{"compound": "silicon", "system": "Cr_i–Au_Si complex, charge -1, spin 2, about Cs symmetry, nucleus: Si with 4 Si at 2.31 to 2.36 Å, 4.8 Å from the atom with the most spin, mean of 2 alike", "method": "r2SCAN on HSE06 geometries", "remark": "sensitive to the k-mesh; the isotropic part lacks core polarization", "²⁹Si a_iso [MHz]": -10.1, "A_dip(²⁹Si) (A∥ = A_iso + 2A_dip) [MHz]": -0.24}